Calculated properties

Formula; Symmetry; Case; Method; Remark; Result
PtNiTe2; R3m; (11-20) surface, 5.8 Å film; DFT (LDA); -; electronic density of states near the Fermi level (within about 0.2 eV) 0.761 states/eV per atom
OsPt4 intermetallic; R-3m, #166; (10-11) surface, slab thickness = 7.1 Å; DFT (LDA); -; electronic density of states near the Fermi level (within about 0.2 eV) 1.344 states/eV per atom
nickel oxide (NiO); Fm-3m, #225; (001) surface, slab thickness = 6.3 Å; DFT-PBE; "not the ground state; doubtful"; "electronic density of states near the Fermi level (within about 0.2 eV) 0.835 states/eV per atom; spin polarization P close to the Fermi level -13.76 %; largest single-site spin moment (m_max) 1.322 Bohr magnetons"
titanium tungsten silicide (TiWSi4); Amm2, #38; (010) surface, slab thickness = 10.0 Å; DFT-PBEsol; -; electronic density of states near the Fermi level (within about 0.2 eV) 0.578 states/eV per atom
palladium sulfide (Pd4S); P-421c, #114; -; DFT-PBEsol; -; electronic density of states near the Fermi level (within about 0.2 eV) 0.517 states/eV per atom
TaCo2Al intermetallic; P4/mmm, #123; (110) surface, slab thickness = 7.9 Å; DFT-r2SCAN; -; electronic density of states near the Fermi level (within about 0.2 eV) 0.940 states/eV per atom
hafnium tungsten oxide (HfWO4); Cmmm, #65; -; r²SCAN+rVV10; -; electronic density of states near the Fermi level (within about 0.2 eV) 0.734 states/eV per atom
Ta; -; (111) film, about 10 Å thick, with Ti for the outermost Ta; DFT-PBE; -; electronic density of states near the Fermi level (within about 0.2 eV) 1.434 states/eV per atom
Nb2AlC MAX phase; P63/mmc; (10-10) surface, 8.1 Å film; DFT-r2SCAN; -; electronic density of states near the Fermi level (within about 0.2 eV) 0.605 states/eV per atom
TiCd; P4/nmm; -; DFT-PBEsol; -; electronic density of states near the Fermi level (within about 0.2 eV) 0.574 states/eV per atom
YNiC2; Amm2; (010) surface, 6.7 Å film; DFT-PBEsol; -; electronic density of states near the Fermi level (within about 0.2 eV) 0.519 states/eV per atom
MgPb intermetallic; Pmma, #51; -; DFT-PBEsol; doubtful: the k-mesh, or the interpolation on it, may be too coarse; electronic density of states near the Fermi level (within about 0.2 eV) 0.395 states/eV per atom
thorium rhodium silicide (ThRhSi3); I4mm, #107; (100) surface, slab thickness = 8.5 Å; DFT (LDA); doubtful; electronic density of states near the Fermi level (within about 0.2 eV) 0.304 states/eV per atom
C2Mo3N2Ti; P-3m1, #164; (11-20) surface, slab thickness = 4.3 Å; DFT (LDA); -; electronic density of states near the Fermi level (within about 0.2 eV) 0.654 states/eV per atom
Al3Ag intermetallic; Pm-3m, #221; -; RPBE+D3; -; "electronic density of states near the Fermi level (within about 0.2 eV) 0.346 states/eV per atom; mean Fermi speed 12.97 10⁵ m/s"
iron oxide (Fe2O3); R-3c, #167; (0001) surface, slab thickness = 8.8 Å; PBE+U; -; "electronic density of states near the Fermi level (within about 0.2 eV) 0.272 states/eV per atom; spin polarization P close to the Fermi level 88.97 %; largest single-site spin moment (m_max) 4.106 Bohr magnetons"